Co2Al5 [P63/mmc], substitutional Sn impurity at the Co site (SnCo) (12-fold site), 1 in 8 by HSE06 (remark: doubtful: it includes the strain energy of another functional's geometry) -> ΔE_sub 3.92 eV